We ran r²SCAN+rVV10 on the reaction Te-O + HF → Te-F + H-O of one molecule with one Te-O bond in glassy TeO2 (transition state of the reaction at one 1.89 Å bond chosen for a low-energy saddle point, where the Te under attack has 4 O neighbours and the leaving O has 2 Te, its other bond lying at 107° to this one) (remark: a learned potential made the glass; the highest of 3 saddles) and found that its distance from the attacked Te to the leaving O is 1.97 Å, its distance from the attacked Te to the molecule's F is 3.18 Å, its distance from the molecule's F to the transferred H is 1.18 Å and its distance from the leaving O to the transferred H is 1.18 Å.